Relaxed structures from a DFT study of interstitial O near the interface of Al2O3 on Ga-terminated GaAs(001)

They can include metastable forms and reference structures, such as a clean host or a free molecule. Learned potentials proposed many of the starting structures, and made any amorphous part.

A periodic cell (Al112As96Ga112H4O191, charge -2), relaxed in HSE06:
515
Lattice="11.3358 11.3358 0 -11.3358 11.3358 0 -0.0466 0.1965 31.2178" pbc="T T T"
Ga -2.689 8.711 0.152
Ga -8.776 8.83 0.215
Ga 2.565 8.81 0.229
Ga 8.133 14.045 0.244
Ga -3.215 14.228 0.185
O 1.736 15.391 0.247
Ga 0.128 11.25 0.318
Ga 5.796 16.837 0.312
Ga -0.041 22.445 0.295
Ga -5.748 16.677 0.38
Ga -6.075 11.843 0.465
Ga 5.276 11.789 0.485
Ga 2.829 2.966 0.863
Ga 2.875 14.225 0.976
As -1.554 4.288 1.386
As -1.51 15.669 1.365
As 1.244 7.138 1.476
As 6.886 7.15 1.52
As -4.29 7.281 1.484
As 1.257 18.511 1.48
As 9.671 9.827 1.556
As -7.253 10.098 1.68
As -1.455 10.057 1.743
As 4.085 10.052 1.709
As 1.254 1.385 1.756
As -4.375 12.878 1.823
As 1.33 12.672 1.921
As 6.974 12.763 1.889
As 4.37 15.78 1.954
As 4.289 4.327 2.107
Ga -2.894 5.753 2.913
Ga -2.909 17.076 2.886
Ga -0.138 2.951 2.989
Ga -5.754 8.642 2.983
Ga 5.596 8.612 3.017
Ga -0.127 14.336 2.96
Ga 2.685 17.203 3.012
Ga -0.13 19.935 2.969
Ga 2.663 5.842 3.074
Ga -0.049 8.53 3.051
Ga 8.544 11.287 3.106
Ga -2.907 11.431 3.146
Ga -8.619 11.432 3.202
Ga 2.777 11.349 3.297
Ga 5.707 14.289 3.309
Ga -5.636 14.247 3.405
As -1.501 7.128 4.448
As -7.181 7.246 4.449
As 1.326 15.701 4.436
As -1.504 18.468 4.414
As -1.513 1.545 4.486
As 1.287 4.348 4.469
As 4.142 7.235 4.48
As -4.345 9.991 4.504
As 7.007 9.978 4.514
As -1.496 12.916 4.489
As 1.294 21.295 4.51
As -4.213 4.434 4.563
As 1.313 9.922 4.587
As -7.173 12.813 4.631
As 4.2 12.849 4.612
As -4.2 15.764 4.579
Ga 2.718 2.95 5.939
Ga -0.095 5.748 5.918
Ga -5.756 5.817 5.878
Ga 5.583 5.799 5.891
Ga 8.43 8.53 5.883
Ga -8.582 8.616 5.925
Ga -2.908 8.558 5.889
Ga -0.091 11.446 5.894
Ga 11.252 11.439 5.885
Ga 2.726 14.296 5.92
Ga -0.09 17.1 5.876
Ga -2.867 2.945 5.957
Ga 2.77 8.577 5.99
Ga -5.736 11.396 5.986
Ga 5.631 11.408 5.967
Ga -2.865 14.288 5.978
As 4.178 4.367 7.324
As -1.495 10.006 7.311
As 9.842 9.998 7.3
As 1.332 12.843 7.344
As 4.182 15.713 7.313
As 1.337 18.512 7.325
As 1.322 1.499 7.355
As -1.475 4.346 7.387
As -4.337 7.183 7.35
As 1.331 7.157 7.366
As 6.999 7.173 7.358
As -7.166 9.994 7.385
As 4.187 10.012 7.382
As -4.31 12.857 7.36
As 7.034 12.864 7.362
As -1.453 15.692 7.377
Ga -2.888 11.423 8.747
Ga 8.459 11.419 8.74
Ga 2.772 17.119 8.741
Ga -0.069 19.947 8.748
Ga -0.078 2.911 8.786
Ga -2.922 5.755 8.771
Ga 2.776 5.766 8.765
Ga -5.738 8.595 8.79
Ga -0.074 8.611 8.764
Ga 5.606 8.599 8.787
Ga -8.58 11.428 8.781
Ga 2.76 11.431 8.775
Ga -5.75 14.277 8.757
Ga -0.072 14.254 8.78
Ga 5.588 14.285 8.751
Ga -2.913 17.085 8.769
As 1.366 15.682 10.145
As 1.36 4.336 10.156
As -1.506 7.192 10.174
As 4.172 7.197 10.205
As -4.298 10.024 10.172
As 1.351 10.01 10.219
As 7.044 10.028 10.171
As -7.148 12.845 10.183
As -1.486 12.82 10.203
As 9.848 12.816 10.209
As 4.189 12.851 10.178
As -4.327 15.672 10.209
As 7.004 15.676 10.212
As -1.499 18.528 10.168
As 4.167 18.529 10.206
As 1.349 21.341 10.22
Ga -0.048 5.773 11.541
Ga -0.045 17.11 11.538
Ga 2.747 2.919 11.574
Ga -5.736 5.795 11.617
Ga 5.605 5.795 11.612
Ga -2.908 8.61 11.609
Ga 8.434 8.61 11.604
Ga -5.702 11.432 11.59
Ga -0.054 11.436 11.648
Ga 5.634 11.435 11.585
Ga -2.935 14.206 11.622
Ga 8.4 14.208 11.623
Ga 2.747 14.261 11.568
Ga 2.768 8.597 11.671
Ga 11.283 11.434 11.65
Ga 2.767 19.933 11.674
As -1.442 4.318 12.925
As -1.441 15.654 12.921
As 4.144 4.354 12.955
As 1.324 7.13 13.048
As -4.355 7.258 13.047
As 6.985 7.259 13.043
As -7.084 10.041 13.038
As 4.252 10.043 13.032
As 4.143 15.688 12.957
As 1.375 1.535 13.058
As -1.46 9.978 13.052
As 9.876 9.979 13.053
As -4.345 12.802 13.104
As 6.99 12.803 13.104
As 1.374 12.873 13.052
As 1.324 18.466 13.05
Ga -2.848 5.766 14.249
Ga -2.846 17.101 14.246
Ga -0.057 2.991 14.445
Ga -8.449 11.503 14.444
Ga 2.88 11.495 14.439
Ga -5.85 14.294 14.406
Ga -0.061 14.323 14.441
Ga 5.484 14.29 14.407
Ga 2.78 5.714 14.453
Ga -0.03 8.587 14.5
Ga -2.899 11.321 14.495
Ga 8.437 11.322 14.496
Ga 2.776 17.046 14.453
Ga -0.03 19.927 14.501
Ga -5.789 8.622 14.591
Ga 5.548 8.623 14.585
As -4.349 4.451 15.584
As -4.348 15.789 15.585
As -1.492 7.045 15.839
As -9.752 9.965 15.787
As 1.585 9.953 15.788
As -1.461 12.828 15.807
As 9.874 12.834 15.805
As -1.497 18.385 15.836
As 4.003 7.221 15.891
As 4 18.552 15.893
As 1.367 4.319 15.969
As -7.222 12.997 16
As 4.114 12.984 15.994
As 1.362 15.65 15.963
As -4.244 9.957 16.085
As 7.088 9.958 16.083
Ga -3.115 14.234 16.899
Ga 8.222 14.236 16.901
Ga -5.72 5.839 17.045
Ga 5.615 5.841 17.047
Ga -11.102 11.539 16.985
Ga 0.229 11.521 16.984
Ga -5.513 11.744 17.221
Ga 5.818 11.737 17.231
Ga 0.169 5.974 17.349
Ga 0.168 17.317 17.337
Ga -3.126 8.024 17.358
Ga -3.136 19.362 17.355
Ga 2.385 2.737 17.637
Ga 2.384 14.051 17.614
Ga 2.644 8.587 17.717
Ga 2.64 19.935 17.703
O 0.907 7.678 17.926
O -4.335 13.119 17.896
O 6.999 13.118 17.89
O 0.902 19.025 17.914
O -4.673 7.171 17.961
O 6.664 7.165 17.968
H -6.322 16.12 18.043
H 5.019 16.106 18.037
O -10.04 12.582 18.203
O 1.3 12.56 18.192
O -0.152 10.398 18.441
O -0.159 21.753 18.433
O -2.623 3.688 18.468
O -2.618 15.024 18.465
O -7.024 8.399 18.643
O 4.313 8.373 18.655
O -6.527 11.233 18.687
O 4.799 11.224 18.693
Al -0.227 8.695 18.838
Al -0.233 20.049 18.817
O -0.074 5.071 18.941
O -1.905 8.007 18.874
O -0.071 16.408 18.929
O -1.91 19.354 18.864
O 2.832 3.891 19.037
O 2.837 15.211 19.006
O -9.006 9.999 19.225
O 2.34 9.97 19.225
Al -3.78 13.772 19.509
Al 7.547 13.765 19.507
Al -5.522 7.618 19.554
Al 5.813 7.602 19.567
Al -10.216 11.303 19.574
Al 1.132 11.277 19.563
Al -1.305 3.872 19.7
Al -1.294 15.199 19.687
Al 4.051 9.732 19.804
Al -7.3 9.753 19.791
Al -6.109 12.127 20.104
Al 5.212 12.113 20.116
O -4.936 15.11 20.096
O 6.384 15.111 20.081
Al -6.965 15.392 20.141
Al 4.387 15.37 20.091
Al 1.39 16.081 20.137
Al 1.38 4.755 20.173
O 4.921 17.389 20.224
O -2.202 2.303 20.319
O 4.91 6.035 20.262
O 1.876 6.604 20.32
O -4.402 12.087 20.326
O 6.922 12.086 20.314
O -2.187 13.625 20.306
O 1.889 17.926 20.288
O 0.338 3.17 20.384
O -3.994 6.904 20.404
O -5.254 9.305 20.438
O 6.086 9.3 20.419
O 0.354 14.493 20.351
O -3.985 18.225 20.407
Al -2.456 7.684 20.595
O -0.015 8.592 20.612
Al -2.452 19.021 20.584
O -0.006 19.94 20.585
O -6.975 13.564 20.697
O 4.355 13.554 20.698
Al -4.108 5.194 20.814
O -0.429 11.268 20.785
O 10.902 11.282 20.773
Al -4.081 16.516 20.83
O -2.297 4.914 20.866
O -2.273 16.228 20.868
O -9.481 12.241 21.029
O 1.864 12.209 21
Al 3.471 18.027 21.049
Al 3.457 6.682 21.086
O -2.595 9.365 21.115
O 8.745 9.361 21.122
O -7.48 8.439 21.155
O 3.87 8.425 21.169
Al -3.998 10.499 21.217
Al 7.33 10.491 21.206
O -7.047 11.016 21.164
O 4.284 11.005 21.184
O 3.055 4.659 21.326
O 3.087 15.977 21.279
Al -1.586 12.452 21.361
Al 9.742 12.459 21.364
Al 0.571 18.401 21.407
Al 0.572 7.073 21.451
Al -0.933 9.795 21.611
Al -0.921 21.136 21.592
Al 0.902 2.227 21.719
O 0.291 5.296 21.668
Al 0.907 13.529 21.671
O 0.328 16.613 21.651
Al -7.93 12.501 21.81
Al 3.392 12.505 21.831
O -1.413 18.454 22.016
O -1.453 7.136 22.06
O -2.752 11.566 22.236
O 8.556 11.578 22.218
Al 5.021 9.245 22.287
Al -6.298 9.256 22.254
Al -1.359 5.261 22.406
Al -1.321 16.581 22.397
O -4.579 5.196 22.528
O -4.54 16.535 22.545
O -0.575 1.831 22.636
O -0.557 13.173 22.622
O -4.858 10.318 22.843
O 6.468 10.315 22.835
O 2.182 14.044 22.819
O 2.13 2.8 22.873
O 3.552 17.892 22.911
O 3.528 6.551 22.953
O -5.284 7.862 23.038
O 6.059 7.859 23.033
Al 2.991 15.795 23.033
O 1.059 19.022 23.003
Al 2.955 4.534 23.122
O 1.053 7.656 23.067
O -2.324 3.842 23.309
Al -5.945 6.179 23.332
Al 5.404 6.175 23.329
O -0.575 9.667 23.337
O -4.624 13.432 23.264
O 6.656 13.436 23.266
O -2.287 15.177 23.315
O -0.561 21.054 23.316
O -7.328 12.168 23.431
O 3.988 12.155 23.461
Al -4.073 15.121 23.532
Al 7.222 15.118 23.516
O -7.599 9.402 23.591
O 3.723 9.363 23.629
O -6.687 15.716 23.574
O 4.638 15.71 23.618
Al -3.639 11.675 23.779
Al 7.653 11.688 23.752
Al -0.676 18.947 23.817
Al 2.647 19.264 23.795
Al -0.688 7.609 23.853
Al 2.634 7.873 23.904
Al -1.496 2.455 24.014
O -0.718 5.816 24.031
Al -1.475 13.783 24.013
O -0.673 17.149 24.017
Al -4.189 8.848 24.098
Al 7.167 8.851 24.089
Al -5.969 12.909 24.249
O -9.805 12.028 24.274
O 1.5 11.976 24.285
Al 5.327 12.931 24.288
Al -8.241 10.898 24.45
Al 0.391 10.621 24.501
Al 3.083 10.859 24.467
Al 0.416 22.019 24.462
O -3.068 10.167 24.558
O 8.246 10.206 24.558
Al 1.555 13.877 24.62
O 2.05 15.752 24.55
O -2.487 19.188 24.584
Al 1.559 2.624 24.652
O 2.065 4.462 24.705
O -2.566 7.794 24.693
O 8.747 12.734 24.835
O -2.553 12.727 24.86
O -0.149 14.406 24.948
O -0.178 3.083 24.96
O 1.771 9.63 25.032
O -9.551 9.678 24.998
O -6.036 6.28 25.08
O 5.288 6.274 25.071
O -4.882 11.813 25.208
O 6.416 11.82 25.209
O -4.495 15.527 25.175
O 6.807 15.534 25.161
Al -6.29 15.763 25.344
Al -0.447 4.802 25.4
O -6.643 13.949 25.446
Al 5.007 15.782 25.412
Al -0.432 16.126 25.399
Al -1.814 20.747 25.444
Al -1.858 9.363 25.528
O 4.656 13.973 25.509
O 2.334 18.517 25.459
O -0.287 19.507 25.539
O 2.318 7.128 25.591
O -0.325 8.156 25.593
O -5.217 8.949 25.624
O 6.126 8.944 25.608
O -0.722 10.752 25.842
O -0.698 22.137 25.8
O -7.325 11.396 25.921
O 3.991 11.378 25.932
Al 2.261 16.792 25.996
Al 1.344 19.798 26.23
O -1.967 5.117 26.308
Al -5.488 7.328 26.346
Al 5.9 7.306 26.332
Al 1.321 8.427 26.282
O -1.893 16.454 26.319
O 2.032 2.28 26.388
Al 2.294 5.431 26.402
Al -5.681 10.523 26.369
Al 5.651 10.494 26.375
Al 7.783 12.459 26.417
O 2.025 13.602 26.379
Al -2.391 7.07 26.506
Al -3.539 12.515 26.451
Al -2.269 18.465 26.453
O 3.903 4.708 26.641
Al 3.701 13.041 26.605
Al -7.612 13.084 26.575
O 3.761 16.206 26.642
O -3.892 17.883 26.603
Al -3.734 4.545 26.72
O 0.67 16.541 26.721
O 0.54 5.168 26.798
O -4.014 6.487 26.823
Al -3.706 15.972 26.751
O 7.899 14.089 27.034
O -2.393 20.26 27.03
O -2.483 8.883 27.104
O -3.428 14.143 27.066
Al 10.531 11.066 27.542
O -6.731 7.236 27.588
O 4.666 7.227 27.583
Al -0.817 11.073 27.573
O -4.704 11.528 27.618
O 6.671 11.466 27.603
O 2.105 20.362 27.739
Al 0.846 2.289 27.767
O 2.081 9.017 27.775
O -6.494 9.845 27.847
O 4.806 9.821 27.838
O -2.309 11.951 27.795
O 9.066 12.001 27.781
Al 0.85 13.613 27.782
O 6.036 15.846 27.794
O -5.144 16.15 27.865
O -1.252 18.282 27.912
O -0.689 3.117 28.003
O -1.419 6.892 28.002
O -10.652 11.893 28.024
O 0.684 11.869 28.034
O -0.662 14.47 27.985
Al -0.971 5.141 28.079
Al -0.926 16.53 28.097
Al 4.477 5.514 28.206
O -6.973 13.05 28.19
O 4.35 12.988 28.215
Al 4.516 16.872 28.26
Al -2.344 2.603 28.418
O 2.616 5.63 28.371
Al 3.746 8.498 28.383
Al -7.584 8.557 28.391
O -0.341 9.675 28.512
Al -2.358 14.137 28.466
O -0.306 21.027 28.482
O -2.735 4.487 28.712
Al -6.468 11.352 28.735
O -2.635 15.929 28.734
Al -1.662 19.854 28.734
Al -1.696 8.531 28.763
Al 4.815 11.286 28.77
Al 1.419 10.339 28.924
Al -9.914 10.364 28.904
O 1.892 2.904 29.054
O 1.863 14.149 29.116
O -8.303 11.317 29.243
Al 7.683 11.383 29.204
Al -3.626 11.493 29.204
O 3.083 16.656 29.154
Al -4.392 4.845 29.277
O 3.015 11.283 29.298
Al -4.297 16.771 29.345
Al 1.713 4.71 29.545
Al 3.141 13.041 29.532
Al -8.198 13.075 29.491
O -3.824 18.435 29.523
O 0.025 5.302 29.6
O 8.39 9.781 29.626
O 0.138 16.675 29.569
O -5.626 6.043 29.721
O -2.924 9.855 29.717
Al 1.725 15.887 29.792
O 5.08 5.694 29.867
O -3.04 13.237 29.87
O 8.261 13.152 29.867
O -7.821 8.476 30.064
O 3.487 8.462 30.059
O 5.995 11.412 30.079
O -5.315 11.482 30.075
H -0.631 0.88 30.362
H -0.573 12.29 30.405
O -1.577 7.721 30.471
O -1.397 19.124 30.469
O 1.165 10.134 30.708
O 1.188 21.494 30.684
Ga -3.246 19.578 30.808
O 6.902 15.554 30.912
O -4.337 15.818 30.897
O -7.406 13.325 31.02
Ga -0.514 6.254 31.136
O 3.943 13.29 31.055
Ga -0.444 17.64 31.097
O 2.14 4.571 31.175
